Simulation summary

Cu₂TlInSe₄ (space group I4̄) / optB88-vdW (remark: doubtful: it includes the strain energy of another functional's geometry) / energy of mixing from CuInSe2 and CuTlSe2 in the I-42d structure: 0.440 meV/atom
La₂Pd₂PBiO₂ (space group P4mm), under 2.5 GPa / r²SCAN / lowest optical phonon at the zone centre (negative if imaginary): 48.06 cm⁻¹